Mg2GeSiO6 (space group R3), R3-type order, 12% pairs of dissimilar atoms by MACE-MPA-0 (machine-learned potential) → configurational energy relative to the ordered R3 structure containing 25% unlike pairs 128.3 meV per atom
ScInGa2O6 (space group R3), R3 order with 100% unlike pairs by revPBE (remark: doubtful: it includes the strain energy of another functional's geometry) → configurational energy relative to the ordered R3 structure containing 25% unlike pairs 3.958 meV per atom